First-principles data

With PET-MAD-S 1.6 (machine-learned potential), we obtain for Rh_Y in M'-TaYO₄ (on 1 of 4 sublattice sites) an energy of substitution of 9.47 eV.

Calculations on the rhombohedral CdCN₂(112̄0) surface in R3̄m, rhombohedral (slab thickness = 5.3 Å) with GAM yield a computed direct gap Eg,dir of 2.080 eV.

Calculations on GdNbO4 in C2/c with PBEsol+U yield a largest local magnetic moment (spin contribution) of 6.847 μ_B.

Calculations on tetragonal TaSiP in P4/nmm, tetragonal with DFT (PBEsol) (remark: without LO-TO splitting) yield a top zone-centre optical mode of 474 cm^-1.

Calculations on a sheet of monoclinic Sn₃VSSe₇ in Pm, monoclinic (layer count 2) with HISS yield a net magnetization of 0.08 μ_B/atom.

With hybrid DFT (HSE06), we obtain for the rhombohedral CsIBr₂(101̄0) surface in R3̄m, rhombohedral (slab thickness = 11.1 Å) a surface energy σ of 0.07 J/m^2.

With hybrid DFT (HSE06), we obtain for neutral Sbᵢ in trigonal calcium bismuth antimonide Ca₃Bi₂Sb in P3̄1m, trigonal (cell size N_atoms = 36) a computed highest occupied to lowest unoccupied eigenvalue gap of 0.000 eV.

Calculations on the tetragonal Ba-Sr-In compound BaSr₂In₃(101) surface in P4/mmm, tetragonal (slab thickness = 7.7 Å) with HSE12s (remark: doubtful: it includes the strain energy of another functional's geometry) yield a surface energy σ of 0.61 J/m^2.